When a neutral missing Bi atom in rhombohedral BNT (NaBiTi2O6) [R3, No. 146] (40-atom cell, from the pure elements) is calculated with MACE-MPA-0 (machine-learned potential), the defect formation energy is 5.0 eV.

We ran PET-OMat-S (machine-learned potential) on neutral antisite Te on the Nb sublattice in trigonal WNbSe3Te [P3m1, No. 156] (24-atom cell, from the pure elements) (remark: doubtful: it includes the strain energy of another functional's geometry) and found that its defect formation energy is 4.4 eV.

We ran PET-OMAD-S (machine-learned potential) on neutral C in an interstitial position in hexagonal molybdenum mononitride (MoN) [P6_3/mmc, No. 194] (32-atom cell, N-rich) and found that its defect formation energy is 4.2 eV.

We ran PET-MAD-S 1.6 (machine-learned potential) on a neutral missing N atom in hexagonal HfTaN2 [P-6m2, No. 187] (36-atom cell, from the pure elements) and found that its defect formation energy is 2.6 eV.

We ran PBE+D3(BJ) on a neutral O interstitial in NbW2MoS8 [Pmm2] (24-atom cell, from the pure elements) and found that its defect formation energy is 0.9 eV.

We ran optB88-vdW on a neutral Hf vacancy in Hf3SnSe8 [P-3m1] (36-atom cell, from the pure elements) (remark: doubtful: it includes the strain energy of another functional's geometry) and found that its defect formation energy is 7.0 eV.

When a neutral W-on-Te antisite in WMoSe3Te [P3m1] (24-atom cell, from the pure elements) is calculated with LDA (remark: doubtful: it includes the strain energy of another functional's geometry), the defect formation energy is 5.0 eV.

We ran PBEsol on a neutral missing Zn atom (site 5 of 6) in trigonal Zn2SeTe [P3m1, No. 156] (36-atom cell, from the pure elements) (remark: doubtful: it includes the strain energy of another functional's geometry) and found that its defect formation energy is 2.3 eV.

When neutral antisite K on the Sb sublattice in orthorhombic K2SbNbO6 [Pmm2, No. 25] (40-atom cell, from the pure elements) is calculated with LDA (remark: doubtful: it includes the strain energy of another functional's geometry), the defect formation energy is 6.5 eV.

When neutral antisite Ge on the Se sublattice (next to 3 Ge) in rhombohedral GeSb2Se4 [R3m, No. 160] (28-atom cell, from the pure elements) is calculated with vdW-DF (remark: doubtful: it includes the strain energy of another functional's geometry), the defect formation energy is 1.6 eV.

When a neutral Zr-on-Ti antisite in ZrTiSe4 [P2/m] (24-atom cell, from the pure elements) is calculated with MACE-MPA-0 (machine-learned potential) (remark: doubtful: it includes the strain energy of another functional's geometry), the defect formation energy is -0.4 eV.

We ran SevenNet-l3i5+D3(BJ) (machine-learned potential) on neutral antisite Si on the Zr sublattice in reidite (zirconium(IV) silicate) (24-atom cell, from the pure elements) and found that its defect formation energy is 5.8 eV.